{"compound": "Ta3Ga3B", "space_group": "Imm2", "method": "PET-OMAD-S (machine-learned potential)", "remark": "doubtful: the cell and its end members may not have kept one structure", "energy of mixing from Ta3B4 and Ta3Ga4 in the Immm structure [meV/atom]": 157.9}
{"compound": "CsRb2NbSe3Te", "space_group": "Cm", "system": "+3% uniaxial strain parallel to [010]", "method": "PBEsol", "energy relative to the unstrained cell [meV/atom]": 1.317, "uniaxial stress, positive in tension [GPa]": 0.345}
{"compound": "Na2SnZrSe2S2", "space_group": "P2/m", "method": "PBEsol", "transverse speed of sound in a polycrystal [km/s]": 2.506, "elastic Debye temperature [K]": 291.0}
{"compound": "TlSbF4", "space_group": "C2", "system": "+2% (001) biaxial strain, out-of-plane dimension fixed", "method": "PBEsol", "remark": "doubtful: it relaxed to a cell whose proportions differ from the given one's by over 8%; without LO-TO splitting", "highest zone-center phonon frequency [cm⁻¹]": 485}